Calculated properties

With HISS, we obtain for a 2D sheet of As2 S1 Te2 in P-1 (1 layer) an electron affinity χ of 4.79 eV.

With BEEF-vdW, we obtain for Cd1 Cu2 Ge1 S1 Se3 (010) in Cm (16.0 Å film) an electron affinity χ of 4.96 eV.